First-principles data

crystal  symmetry  method  result
SrGaIrO5  C2/c  HSE06  sizes of the largest moments within atomic spheres (Ir) 0.85 μB; sizes of the largest moments within atomic spheres (O) 0.13 μB
Sr2GaZrS5  Cmc21  HSE06  sizes of the largest moments within atomic spheres (Zr) 0.35 μB
Cl6 Mg2 Sc1  #2  HSE06  sizes of the largest moments within atomic spheres (Sc) 0.58 μB
Ni6InBi  P4/mmm  HSE06  sizes of the largest moments within atomic spheres (Ni) 0.82 μB